Calculated properties

Within r²SCAN, defect complex of W_Zn and H near the interface of amorphous Al2O3 on amorphous InGaZn4O7 (2.7 Å deep in a-InGaZn4O7, measured from interface 1) (remark: one site in one model; this method missed its lab check) is found to have an O–H interatomic distance, q = +5 of 1.004 Å, a harmonic O-H stretch wavenumber, charge state +5 of 2897 1/cm, an O-H stretch wavenumber with anharmonic correction, charge +5 of 2457 1/cm, a harmonic vibrational frequency of the O-D stretch, charge +5 of 2109 1/cm and an O-D local vibrational mode (LVM) frequency with anharmonic correction, charge state +5 of 1876 1/cm.